Calculated properties

formula, space group, theory, energy relative to the wurtzite structure [meV/atom]
zinc-blende CdS, "F-43m, cubic", revPBE+D3(BJ), 1.78